First-principles data

Sc4Ta2BC3 (space group P1) by r²SCAN → density of states within about 0.4 eV of the Fermi energy 0.414 states/eV per atom, arithmetic mean of the Voigt and Reuss shear moduli 101.2 GPa, aggregate Young's modulus Y (VRH) 243.2 GPa, formation energy referenced to the C2/c phases of Sc2TaC2 and Sc2TaB2 -3.626 meV per atom, Poisson's ratio (Voigt–Reuss–Hill average) 0.202, isotropic aggregate VP 6.447 km s⁻¹
Al5Ti2Zr (space group I4/mmm, #139), Sn_Al defect (next to 8 Al and 4 Zr), substituted fraction x = 1/25 by r²SCAN → substitutional energy 0.73 eV
Ca2Au6Sb, (10-10) film, about 11 Å thick (on the ordered crystal's own axes) by PBEsol → density of states within about 0.2 eV of the Fermi energy 0.345 states/eV per atom
Pd3MoHf4(110) surface (space group P4/mmm, #123), 6.9 Å thick layer by PET-OMAD-S (machine-learned potential) → γ_surf 1.78 J m-2
SrMgZnGe2 (space group I-4m2), (100) surface, 6.6 Å film by HSE06 (remark: doubtful: it includes the strain energy of another functional's geometry) → γ_surf 0.93 J m-2
CuTaTi (space group P4/nmm, #129) by r²SCAN → density of states within about 0.4 eV of the Fermi energy 0.896 states/eV per atom
ScTiCu4Al2 (space group Fddd), neutral Sc-on-Al antisite, 32-atom cell, from the pure elements by r²SCAN → energy of formation 1.58 eV
Pd3Fe (space group P63/mmc, #194), Cr_Fe defect, substituted fraction x = 1/6 by HSE06 (remark: doubtful: it includes the strain energy of another functional's geometry) → substitutional energy 0.78 eV
In2Co(101) surface (space group I4/mcm, #140), 6.3 Å thick layer by PBEsol+SOC → density of states within about 0.2 eV of the Fermi energy 0.769 states/eV per atom, maximum magnitude of the site-projected orbital moment 0.082 μ_B
Cu2SnCl6 (space group R3), sheet, 2 layers by r²SCAN+D3(BJ) → calculated E_gap 1.02 eV
GaAl3Mn4Ir4Fe4 (space group P-43m, #215) by HSE06 → magnetic moment 1.96 μB/atom
CoRh2Ir8(001) surface (space group C2/m, #12), 11.6 Å thick layer by r²SCAN-L (remark: doubtful: the run may have ended in a false, metastable or unconverged electronic or spin state) → magnetic moment 0.02 μB/atom
Ni3Te2Se4(110) surface (space group C2/m, #12), 10.8 Å thick layer by HSEsol (remark: doubtful: it includes the strain energy of another functional's geometry) → γ_surf 0.83 J m-2
Au2GeBi2 (space group P-1), (010) surface, 6.0 Å film by SevenNet-l3i5 (machine-learned potential) → γ_surf 0.22 J m-2
AlNiPt2Co2, (010) surface slab, film thickness ~7 Å, plane indexed on the ordered lattice, Fe replacing the outermost Al atoms by HSE06 → calculated E_gap 0.00 eV
AlCoMn2 (space group F-43m, #216), Zn_Mn defect (next to 4 Co and 4 Mn), substituted fraction x = 1/16 by PBEsol+DMFT → largest long-lived d-shell local moment in the paramagnetic state 3.221 μ_B, largest instantaneous d-shell magnetic moment 3.458 μ_B